Calculated properties

[DFT-PBEsol] Co5 Cu2 in C2/m: calculated energy band gap = 0.0 eV